Task: estimate the r2SCAN+rVV10 with HSE06 band edges result for P4/nmm bismuth oxybromide (001) deposited on R-3m strontium cyanamide (11-20) (remark: this method missed its lab check).
Answer: barrier height for electrons going from SrCN2 to BiOBr -4.39 eV

Task: estimate the r2SCAN with spin–orbit coupling result for AlNi9La2 in Cmmm.
Answer: orbital magnetic moment of lanthanum with spins along the b axis -0.004 μB

Q: What does DFT (r2SCAN) give for ZnAu2 in Immm?
A: The gold electric field gradient (Vzz) is 7.31 ×10²¹ V/m², the Au quadrupolar asymmetry parameter ηQ is 0.24, the Au quadrupolar coupling constant CQ (absolute value) is 96.7 MHz and the highest NQR transition frequency for Au is 48.8 MHz.

Task: estimate the r2SCAN+rVV10 result for AuTeBr in P21/c.
Answer: gold electric field gradient (Vzz) 18.2 ×10²¹ V/m², Au quadrupolar asymmetry parameter ηQ 0.29, Au quadrupolar coupling constant CQ (absolute value) 241 MHz and highest NQR transition frequency for Au 122 MHz

Task: estimate the r2SCAN with spin–orbit coupling result for IrCo3Hf4 in R-3m.
Answer: orbital moment μL of Ir for spins parallel to the c axis 0.039 μB and local orbital moment on Ir for spin quantisation along the a axis 0.037 μB

Task: estimate the DFT (r2SCAN) result for PtNiCo in Imm2.
Answer: platinum electric field gradient (Vzz) -9.62 ×10²¹ V/m² and Pt quadrupolar asymmetry parameter ηQ 0.89

Task: estimate the hybrid DFT (HSE06) result for an In-on-As antisite defect in In2Ca3As4 in Pnnm (site 4g at 0.23 0.83 0).
Answer: (0/-) defect level above the top of the valence band 0.53 eV and (0/-) defect level below the bottom of the conduction band 0.35 eV

Task: estimate the r2SCAN with HSE06 band edges result for a K dopant on a Ba site in In2BaO4 in P21/c (site 4e at 0.08 0.24 0.44, in the growth that favours it most).
Answer: energy of defect formation with the Fermi level at the gap centre 1.21 eV

Q: What does DFT (r2SCAN) give for AmPtRa2O6 in Fm-3m?
A: The magnetisation μ0M is 0.38 T.

Q: What does DFT (r2SCAN) give for the 197Au Mössbauer spectrum of BaMgAu2 in R-3m?
A: The QS(Au) is 2.21 mm/s, the gold electric field gradient (Vzz) is 20.8 ×10²¹ V/m² and the Au quadrupolar asymmetry parameter ηQ is 0.00.

Task: estimate the DFT (r2SCAN) result for an Yb3Si5 contact on aluminum phosphide (110).
Answer: specific interface energy γi 0.26 J m⁻²

Q: What does r2SCAN with HSE06 band edges give for a Nb dopant on a Ti site in TiSc2CaO6 in R3 (remark: further charges may be stable)?
A: The (+/0) defect level below the bottom of the conduction band is 0.79 eV.